First-principles data

Formula  Symmetry  System  Theory  Remark  Surface energy [J/m2]
(001)-oriented CsRu$_3$O$_6$ surface  P2$_1$/m, monoclinic  -  r2SCAN meta-GGA  -  0.32
MgZnSnO4  I-42d  (001) surface  r2SCAN meta-GGA  may be polar  1.88
(100)-oriented dimolybdenum phosphide surface  Pnma, orthorhombic  -  r2SCAN meta-GGA  -  1.99
(113)-oriented Mn$_9$Cu$_2$Al$_5$ surface  P4mm, tetragonal  -  r2SCAN meta-GGA  -  1.66
(0001)-oriented Hf$_4$ReMnIr$_2$ surface  R$\bar{3}$m, rhombohedral  no spin  r2SCAN meta-GGA  -  2.90
Mg2CuZn3  R-3m  (12-32) surface  r2SCAN meta-GGA  -  1.27
YOF  Pnma  (100) surface  r2SCAN meta-GGA  -  0.94
(10$\bar{1}$3)-oriented CsXe$_{34}$I surface  P$\bar{6}$m2, hexagonal  -  r2SCAN+rVV10  -  0.09
(103)-oriented LaCuSb$_2$ surface  I4/mmm, tetragonal  -  r2SCAN meta-GGA  -  0.84
(201)-oriented NaThPd$_6$ surface  P4/mmm, tetragonal  -  r2SCAN meta-GGA  -  1.21
(001)-oriented Sc$_4$Ag$_3$Ga surface  P4/mmm, tetragonal  -  r2SCAN meta-GGA  -  1.50
(110)-oriented MgIn$_2$ surface  I4/mmm, tetragonal  -  r2SCAN+rVV10  -  0.65
(10$\bar{1}$3)-oriented ScZr$_7$Al$_6$ surface  P$\bar{6}$m2, hexagonal  -  r2SCAN meta-GGA  -  1.96
(20$\bar{3}$)-oriented monoclinic MnSb$_2$S$_4$ surface  C2/m, monoclinic  -  r2SCAN+rVV10  may be polar  0.42
(21$\bar{3}$)-oriented Sc$_5$Zr$_2$B$_{13}$ surface  Pm, monoclinic  -  r2SCAN meta-GGA  -  2.27
(110)-oriented SrY$_2$PO$_2$N$_3$ surface  Fmm2, orthorhombic  -  r2SCAN meta-GGA  -  1.68
monoclinic Sr2CdWO6 (1 0 -1) surface  -  -  r2SCAN meta-GGA  -  1.14
(100)-oriented Cr$_2$VBO$_6$ surface  P$\bar{1}$, triclinic  -  r2SCAN meta-GGA  -  1.57
(116)-oriented LaBiO$_2$Se surface  I4$_1$/amd, tetragonal  -  r2SCAN meta-GGA  -  0.59
(001)-oriented Ag$_2$TiAl surface  P2/m, monoclinic  -  r2SCAN meta-GGA  -  0.92
(310)-oriented Na$_2$Ge$_2$Se$_5$ surface  Cmcm, orthorhombic  -  r2SCAN+rVV10  -  0.28
(001)-oriented KNiVS$_4$ surface  P4$_2$/mnm, tetragonal  no spin  r2SCAN+rVV10  -  0.29
(20$\bar{1}$)-oriented CsSc$_3$S$_5$ surface  C2/m, monoclinic  -  r2SCAN+rVV10  -  0.54
(01$\bar{1}$5)-oriented TbCuAuAs$_2$ surface  P3m1, trigonal  -  r2SCAN meta-GGA  -  0.52
(201)-oriented ZrPdAu$_2$ surface  Pmmn, orthorhombic  -  r2SCAN meta-GGA  -  1.35
(110)-oriented Tc$_3$Sb$_3$As$_4$ surface  Im$\bar{3}$m, cubic  -  r2SCAN+rVV10  -  1.19
(100)-oriented BiHf$_7$Si$_7$BO$_{32}$ surface  P$\bar{4}$2m, tetragonal  -  r2SCAN+rVV10  may be polar  1.41
(331)-oriented PtAlSi surface  F$\bar{4}$3m, cubic  -  DFT (PBEsol)  -  1.50
(001)-oriented Sr$_2$C$_3$ surface  C2/m, monoclinic  -  r2SCAN+rVV10  -  0.96
(10$\bar{1}$2)-oriented Pd$_2$HfGa surface  P6$_3$/mmc, hexagonal  -  DFT (PBEsol)  -  1.79
Hf8Tl3Pb3B4Bi2  Pmm2  (010) surface  r2SCAN+rVV10  -  0.48
(100)-oriented Mg$_{15}$BeO$_{16}$ surface  F$\bar{4}$3m, cubic  -  r2SCAN meta-GGA  perhaps lowered by a distortion  0.36